| formula | symmetry | system | functional | remark | isotropic hyperfine parameter a(⁶⁹Ga) [MHz] | axial hyperfine coupling constant b of ⁶⁹Ga (with A∥ = a + 2b) [MHz] |
|---|---|---|---|---|---|---|
| wurtzite GaN | P63mc | Sc on Ga's site next to interstitial N, charge +2, spin 1/2, about Cs symmetry, nucleus: Ga with 4 N at 1.91 to 2.01 Å, 4.54 Å from the atom with the most spin, mean of 2 alike | PBEsol on HSE06 geometries | the isotropic part lacks core polarization | 12.0 | 1.52 |